Task: estimate the MACE-MPA-0 (machine-learned potential) result for HfAu8 in I4/mmm.
Answer: energy of formation -0.20 eV per atom